Calculated properties

Crystal, Symmetry, Method, Remark, Calculated E_gap [eV]
MgAuO2, Cmmm, HSE06, -, 0.4
NaNi2AtO6, "R3, No. 146", HSE06, -, 1.6
ordered Au3In0.75Al0.25, "P4/mmm, No. 123", HSE06, -, 0.0
BaTi11O20, "P-1, No. 2", HSE06, -, 1.3
Tl2TbTmS4, "P2/m, No. 10", HSE06, 4f levels left out, 1.9
GdAuOSe, "Cmme, No. 67", HSE06, -, 1.4
Sr13Si14O, "C2/m, No. 12", HSE06, -, 0.0
CsPbNiF6, "P312, No. 149", r2SCAN+U, -, 0.3